Crystal  Space group  System  Functional  Result
rhombohedral NdCsS2  R-3m, #166  -  r2SCAN and r2SCAN+rVV10  static dielectric constant 12.4
B19 VPt  Pmma  at 600 K  DFT-r2SCAN  median group velocity of heat-carrying phonons along the direction of lowest thermal conductivity 1.9 km s⁻¹; median τ of heat-carrying phonons along the direction of lowest κ 13 ps